Calculated properties

Compound; Space group; Theory; Remark; Result
layered antiperovskite Na4OI2; -; SevenNet-l3i5 (machine-learned potential); -; formation energy -1.3 eV per atom
intermetallic TiCrBi; P-62m; rev-vdW-DF2; doubtful; "near-Fermi-level density of states (DOS, window half-width ≈ 0.2 eV) 0.824 states/eV per atom; spin polarization near the Fermi level 35.59 %; maximum atom-resolved spin moment 2.944 Bohr magnetons"
NbTaTi2Si4 (niobium tantalum titanium silicide); Pmmm; PET-OMAD-S (machine-learned potential); without LO-TO splitting; highest phonon wavenumber at q = 0 (without LO–TO splitting) 395 cm⁻¹
WTiSe4; P-3m1; PBE+D3(BJ); -; formation energy -0.8 eV per atom